Sn2TlAs2 [R-3m, rhombohedral], (01-15) surface / r2SCAN+rVV10 / surface energy: 0.5 J m⁻²
AuCu3-type Pd3Mg / BEEF-vdW / crystallographic density Dx: 8.85 g/cm^3 / DOS at the Fermi level: 0.99 per eV per atom
MgBaGe [P4/nmm, tetragonal], (001) surface / r2SCAN / work function φ: 1.6 eV
A15 SnNb3, O_i / r2SCAN / Eb of one added O atom: 3.09 eV / ΔV on adding one O atom: 10.6 Å³